At the hybrid DFT (HSE06) level, ordered GaSb₀.₁₂₅As₀.₈₇₅ (110) (space group F4̄3m, #216) (outermost layer Ga₄SbAs₃, subsurface Ga₄As₄, from the bulk band edges) shows a conduction band minimum below the vacuum level of 4.24 eV.
According to r²SCAN with HSE06 band edges, interstitial O in LaAsO4 (space group I41/a) has a number of unpaired electrons (q = +2) of 2, a number of unpaired electrons (q = +1) of 1, a number of unpaired electrons (q = 0) of 0.00 and a number of unpaired electrons (q = -2) of 0.00.
At the r²SCAN with HSE06 band edges level, Mg vacancy in calcium ferrite-type MgAl2O4 (space group Pnma) (remark: further charges may be stable) shows a full width at half maximum of the emission band at 300 K for electron capture at charge -1 of 0.86 eV.
At the r²SCAN+U level, Mn₃(PO₄)₂ (104̄) (space group P2₁/c, #14) (outermost layer O, subsurface O, from the bulk band edges) shows a conduction band minimum below the vacuum level of 3.27 eV.